DFT results

Formula & Symmetry & Functional & Result \\
\hline
monoclinic V$_3$OF$_{11}$ & Pc & r2SCAN+U+rVV10 & number of 3d electrons per vanadium atom in filled states 2.7; band center ε_3d − E$_{VBM}$ of occupied V states -4.05 eV; number of 2p electrons per oxygen atom in filled states 4.5; band center ε_2p − E$_{VBM}$ of occupied O states -3.25 eV; number of 2p electrons per fluorine atom in filled states 5.5; band center ε_2p − E$_{VBM}$ of occupied F states -3.72 eV \\
tetragonal La$_2$Pt$_3$InGa$_4$ & P$\bar{4}$m2 & r2SCAN & number of 5s electrons per indium atom in filled states 0.9; occupied In 5s band center relative to the Fermi level -6.42 eV; number of 5p electrons per indium atom in filled states 2.1; occupied In 5p band center relative to the Fermi level -3.62 eV; number of 4s electrons per gallium atom in filled states 1.1; occupied Ga 4s band center relative to the Fermi level -6.70 eV \\
La2Ni2O5 & C2/c & r2SCAN+U & number of 2p electrons per oxygen atom in filled states 4.9; band center ε_2p − E$_{VBM}$ of occupied O states -2.80 eV \\
monoclinic LiGa$_4$VO$_8$ & C2/m & r2SCAN+U & number of 4s electrons per gallium atom in filled states 0.5; band center ε_4s − E$_{VBM}$ of occupied Ga states -7.32 eV; number of 4p electrons per gallium atom in filled states 0.7; band center ε_4p − E$_{VBM}$ of occupied Ga states -5.24 eV; number of 3d electrons per vanadium atom in filled states 3.1; band center ε_3d − E$_{VBM}$ of occupied V states -2.02 eV \\
monoclinic Y$_5$Ru & C2/m & r2SCAN & number of 4d electrons per yttrium atom in filled states 2.0; occupied Y 4d band center relative to the Fermi level -1.25 eV; number of 4d electrons per ruthenium atom in filled states 7.5; occupied Ru 4d band center relative to the Fermi level -1.93 eV \\
rhombohedral SrAgSeBr & R$\bar{3}$m & r2SCAN+rVV10 & number of 4d electrons per silver atom in filled states 9.9; band center ε_4d − E$_{VBM}$ of occupied Ag states -3.17 eV; number of 4p electrons per selenium atom in filled states 5.2; band center ε_4p − E$_{VBM}$ of occupied Se states -2.18 eV; number of 4p electrons per bromine atom in filled states 5.7; band center ε_4p − E$_{VBM}$ of occupied Br states -2.59 eV \\
monoclinic MnPd$_2$F$_8$ & C2/c & r2SCAN+U & number of 3d electrons per manganese atom in filled states 4.8; band center ε_3d − E$_{VBM}$ of occupied Mn states -3.72 eV; number of 4d electrons per palladium atom in filled states 8.1; band center ε_4d − E$_{VBM}$ of occupied Pd states -2.82 eV; number of 2p electrons per fluorine atom in filled states 5.6; band center ε_2p − E$_{VBM}$ of occupied F states -4.09 eV \\
tetragonal La$_4$CoAg$_3$ & P4/mmm & r2SCAN & number of 5d electrons per lanthanum atom in filled states 2.3; occupied La 5d band center relative to the Fermi level -1.70 eV; number of 4f electrons per lanthanum atom in filled states 0.2; occupied La 4f band center relative to the Fermi level -1.40 eV; number of 3d electrons per cobalt atom in filled states 7.7; occupied Co 3d band center relative to the Fermi level -1.99 eV \\
Y6CuSe5 & C2/m & r2SCAN & number of 4d electrons per yttrium atom in filled states 2.2; number of 3d electrons per copper atom in filled states 9.6; occupied Cu 3d band center relative to the Fermi level -3.44 eV; number of 4p electrons per selenium atom in filled states 4.6; occupied Se 4p band center relative to the Fermi level -4.85 eV \\
orthorhombic Sc$_2$TeSe$_2$ & Immm & r2SCAN+rVV10 & number of 3d electrons per scandium atom in filled states 1.7; number of 5s electrons per tellurium atom in filled states 1.7; band center ε_5s − E$_{VBM}$ of occupied Te states -10.58 eV; number of 5p electrons per tellurium atom in filled states 4.7; band center ε_5p − E$_{VBM}$ of occupied Te states -1.99 eV; number of 4p electrons per selenium atom in filled states 4.7 \\
cubic CaLaIn$_4$ & F$\bar{4}$3m & r2SCAN & number of 5p electrons per indium atom in filled states 2.2; occupied In 5p band center relative to the Fermi level -2.84 eV \\
Nb3VMo8 & Immm & r2SCAN & number of 4d electrons per niobium atom in filled states 4.2; occupied Nb 4d band center relative to the Fermi level -2.44 eV; number of 3d electrons per vanadium atom in filled states 3.8; occupied V 3d band center relative to the Fermi level -1.73 eV; number of 4d electrons per molybdenum atom in filled states 5.2; occupied Mo 4d band center relative to the Fermi level -2.48 eV \\